Simulation summary

Task: estimate the r2SCAN+U result for NiCoRhO4 (P4122).
Answer: worst-axis resistivity scaling figure of merit ρ_0 × λ 75.3 ×10⁻¹⁶ Ω m² and spin polarization of the current -100 %

Q: What does DFT (r2SCAN) give for U2Mo (Fmmm)?
A: The worst-axis resistivity scaling figure of merit ρ_0 × λ is 16.5 ×10⁻¹⁶ Ω m².

Task: estimate the DFT (r2SCAN) result for NbMoCo (Fddd).
Answer: worst-axis resistivity scaling figure of merit ρ_0 × λ 20.8 ×10⁻¹⁶ Ω m²

Task: estimate the DFT (r2SCAN) result for Sc3Ni2 (P-3m1).
Answer: worst-axis resistivity scaling figure of merit ρ_0 × λ 16.9 ×10⁻¹⁶ Ω m²

Q: What does DFT (r2SCAN) give for BaIn3Sn (Imm2)?
A: The worst-axis resistivity scaling figure of merit ρ_0 × λ is 130 ×10⁻¹⁶ Ω m².

Q: What does DFT (r2SCAN) give for Mg3Rh4Si (I4/mmm)?
A: The worst-axis resistivity scaling figure of merit ρ_0 × λ is 14.2 ×10⁻¹⁶ Ω m².

Task: estimate the DFT (r2SCAN) result for Ba4Ir2Ga3 (C2/m).
Answer: worst-axis resistivity scaling figure of merit ρ_0 × λ 43.6 ×10⁻¹⁶ Ω m² and spin polarization of the current 16 %

Q: What does r2SCAN+rVV10 give for AgPbBr4 (P21/c)?
A: The worst-axis resistivity scaling figure of merit ρ_0 × λ is 80.0 ×10⁻¹⁶ Ω m².

Q: What does DFT (r2SCAN) give for Ag15In4Al (P4/mmm)?
A: The worst-axis resistivity scaling figure of merit ρ_0 × λ is 11.2 ×10⁻¹⁶ Ω m².

Q: What does DFT (r2SCAN) give for AuTi4N2S (P-6m2)?
A: The worst-axis resistivity scaling figure of merit ρ_0 × λ is 23.0 ×10⁻¹⁶ Ω m².

Q: What does DFT (r2SCAN) give for SrOsO4 (Pbcm)?
A: The worst-axis resistivity scaling figure of merit ρ_0 × λ is 234 ×10⁻¹⁶ Ω m².

Q: What does r2SCAN+rVV10 give for Ca3Y3ScSe8 (R-3m)?
A: The worst-axis resistivity scaling figure of merit ρ_0 × λ is 32.9 ×10⁻¹⁶ Ω m².

Q: What does r2SCAN+U give for Bi2MgCrO6 (P-1)?
A: The worst-axis resistivity scaling figure of merit ρ_0 × λ is 399 ×10⁻¹⁶ Ω m² and the spin polarization of the current is 100 %.

Task: estimate the DFT (r2SCAN) result for PdAu4Sn (C2/m).
Answer: worst-axis resistivity scaling figure of merit ρ_0 × λ 15.6 ×10⁻¹⁶ Ω m²

Task: estimate the DFT (r2SCAN) result for ScNi9Sn2 (P4/mmm).
Answer: worst-axis resistivity scaling figure of merit ρ_0 × λ 28.8 ×10⁻¹⁶ Ω m² and spin polarization of the current 25 %

Q: What does DFT (r2SCAN) give for Hf2Nb3Ga4 (P21/c)?
A: The worst-axis resistivity scaling figure of merit ρ_0 × λ is 29.0 ×10⁻¹⁶ Ω m².